Calculated properties

Task: estimate the r²SCAN molecular dynamics result for one impact of a neutral 50 eV Ar atom on bare monoclinic HfO2(-111) (incident at 55° from the normal, on a line that passes 1.49 Å from O 0.6 Å below the top and 0.70 Å from Hf 0.9 Å below the top, slab at 0 K, depths below the host's highest atom, negative above it) (remark: one trajectory, not a mean).
Answer: potential energy change ΔV at 105.8 fs along the trajectory 19.47 eV, potential energy change ΔV at 147.7 fs along the trajectory 17.22 eV and potential energy change ΔV at 314.3 fs along the trajectory 13.08 eV